Computed values

At the DFT (PBEsol) level, TaWO5 (Amm2) (+3% biaxial strain in the (100) plane) shows a length of lattice vector a of 3.820 angstrom, a length of lattice vector b of 3.934 angstrom, a lattice parameter c of 13.32 angstrom, a ρ of 7.383 g/cm^3, an average distance from each atom to its closest neighbor of 1.949 angstrom and a min. O–1NN distance of 1.910 angstrom.

At the DFT (PBE) level, Cu3TaSe4 (P-43m, #215) (in the Cu3TaS4 lattice) (remark: without LO-TO splitting) shows a highest optical phonon frequency at Γ of 277 1/cm.

According to DFT (PBEsol), Sn5C4Ge (R3m, #160) (at 15 gigapascals) has a V/N of 16.0 A^3/atom.

At the DFT (PBEsol) level, PbSiGe2 (P3m1, #156) shows a near-Fermi-level density of states (DOS, window half-width ≈ 0.2 eV) of 0.211 states/eV per atom and a mean Fermi speed of 4.344 10⁵ m/s.

At the PET-OMat-S (machine-learned potential) level, β-Nb2N shows a V/N of 13.8 A^3/atom.

According to MACE-MPA-0 (machine-learned potential), SnSi2 (C2/m, #12) (ε_[001] = +2%, uniaxial) has a V/N of 24.8 A^3/atom.

According to PET-OMAD-S (machine-learned potential), In5GaP6 (P31m, #157) has a Voigt–Reuss–Hill shear modulus of 31.50 GPa, a Young's modulus E in the Hill approximation of 81.56 GPa, an elastic stiffness c11 of 109.7 GPa, an elastic stiffness c12 of 48.81 GPa, an elastic stiffness c13 of 37.16 GPa and an elastic stiffness c33 of 129.8 GPa.

At the PET-OMAD-S+D3(BJ) (machine-learned potential) level, SbSeI (Pnma) (-0.5% uniaxial strain along [100]) shows a strain energy of 0.079 meV atom⁻¹ and a uniaxial tensile stress (negative in compression) of -0.184 GPa.